Computed values

Task: estimate the r2SCAN+D3(BJ) result for a P-for-O substitution (next to 4 Lu) in Lu2Ir2O7 [#227] (1 in 28).
Answer: density of states within about 0.4 eV of the Fermi energy 0.411 states/eV per atom

Q: What does vdW-DF2 give for D019 WIr3 [#194]?
A: The density of states within about 0.4 eV of the Fermi energy is 0.711 states/eV per atom.

Q: What does HSEsol give for a neutral Ti vacancy (site 2 of 2) in Ti6C2NO3 [C2/m] (36-atom cell)?
A: The density of states within about 0.4 eV of the Fermi energy is 0.278 states/eV per atom.

Q: What does LDA give for a Si-for-P substitution (next to 1 B) in GaBPSb [#8] (1 in 6)?
A: The density of states within about 0.4 eV of the Fermi energy is 0.120 states/eV per atom.

Task: estimate the PBEsol result for MgNi2Cu3 [#12].
Answer: density of states within about 0.4 eV of the Fermi energy 0.644 states/eV per atom

Task: estimate the PBEsol result for NaMo6Se8 [#148].
Answer: density of states within about 0.4 eV of the Fermi energy 0.552 states/eV per atom

Task: estimate the r2SCAN result for Hf2S [#164].
Answer: density of states within about 0.4 eV of the Fermi energy 0.293 states/eV per atom

Q: What does HSE06 give for a neutral vacancy on the Nb sublattice (site 1 of 5) in TaNb14Mo [#123] (32-atom cell)?
A: The density of states within about 0.4 eV of the Fermi energy is 1.009 states/eV per atom.

Task: estimate the PBEsol result for Ta3VPt8Ni4 [#23].
Answer: density of states within about 0.4 eV of the Fermi energy 0.617 states/eV per atom, spin polarization around the Fermi energy 3.64 %, highest spin magnetic moment among all atomic sites 0.253 μ_B and mixing energy relative to TaPt2Ni and VPt2Ni in the I-4m2 structure 4.898 meV atom⁻¹

Q: What does v2-sregTM give for Sr2Cu3S5 [#71]?
A: The density of states within about 0.4 eV of the Fermi energy is 0.397 states/eV per atom.

Task: estimate the vdW-DF2 result for Hf2ZrAgN [#123].
Answer: density of states within about 0.4 eV of the Fermi energy 0.592 states/eV per atom

Task: estimate the r2SCAN result for ordered BaIn0.5Ga3.5 [#115].
Answer: density of states within about 0.4 eV of the Fermi energy 0.263 states/eV per atom

Task: estimate the r2SCAN result for an Au-for-Ir substitution in TaMnIr2 [#123] (1 in 16).
Answer: density of states within about 0.4 eV of the Fermi energy 0.560 states/eV per atom, spin polarization around the Fermi energy -30.05 %, total spin moment ms of the cell 28.12 μ_B and highest spin magnetic moment among all atomic sites 3.696 μ_B

Q: What does HSE06 give for a neutral vacancy on the K sublattice in KNa2NiO2 [#139] (30-atom cell)?
A: The density of states within about 0.4 eV of the Fermi energy is 0.029 states/eV per atom, the spin polarization around the Fermi energy is -99.32 %, the total spin moment ms of the cell is 6 μ_B and the highest spin magnetic moment among all atomic sites is 1.448 μ_B.

Q: What does OFR2 give for CaFe6Ge6 [#191]?
A: The density of states within about 0.4 eV of the Fermi energy is 0.764 states/eV per atom and the highest spin magnetic moment among all atomic sites is 1.815 μ_B.

Q: What does vdW-DF-C09 give for an Au-for-Ag substitution (next to 3 Ga and 6 Sc) in ScAgGa [#157] (1 in 9)?
A: The density of states within about 0.4 eV of the Fermi energy is 0.476 states/eV per atom.

Task: estimate the HSE06 result for Ba4MnCuSi6 [#42] (remark: not the ground state).
Answer: density of states within about 0.4 eV of the Fermi energy 0.325 states/eV per atom, spin polarization around the Fermi energy -25.32 %, highest spin magnetic moment among all atomic sites 4.357 μ_B and mixing energy relative to Ba2CuSi3 and Ba2MnSi3 in the Fmmm structure 7.580 meV atom⁻¹

Q: What does r2SCAN+rVV10 give for Ni substituting for Pt in a sheet of PtPdTe3S (1 in 4)?
A: The density of states within about 0.4 eV of the Fermi energy is 0.411 states/eV per atom.

Q: What does PBEsol give for B substituting for O in CaRh3O4 [Pm-3n] (1 in 16)?
A: The density of states within about 0.4 eV of the Fermi energy is 0.841 states/eV per atom.

Task: estimate the HSE06 result for Zr substituting for V (site 3 of 5) in V9Mo2 [C2/m] (3.7% Zr).
Answer: density of states within about 0.4 eV of the Fermi energy 0.917 states/eV per atom

Q: What does r2SCAN give for a Cd-for-Cu substitution in YCu2O4 [#15] (1 in 8)?
A: The density of states within about 0.4 eV of the Fermi energy is 0.124 states/eV per atom, the spin polarization around the Fermi energy is 52.55 %, the total spin moment ms of the cell is 3 μ_B and the highest spin magnetic moment among all atomic sites is 0.578 μ_B.

Task: estimate the PBEsol result for a Fe-for-vanadium substitution in rhombohedral V2O3 (1 in 16) (remark: doubtful).
Answer: density of states within about 0.4 eV of the Fermi energy 0.519 states/eV per atom, spin polarization around the Fermi energy 31.33 %, total spin moment ms of the cell 12.97 μ_B and highest spin magnetic moment among all atomic sites 2.942 μ_B

Q: What does r2SCAN+D4 give for a neutral Mg vacancy (site 1 of 3) in Mg6CuGaO8 [P4/mmm] (32-atom cell)?
A: The density of states within about 0.4 eV of the Fermi energy is 0.103 states/eV per atom.

Q: What does r2SCAN give for a neutral vacancy on the Rh sublattice in Ca2RhZn3 [#166] (24-atom cell)?
A: The density of states within about 0.4 eV of the Fermi energy is 0.529 states/eV per atom.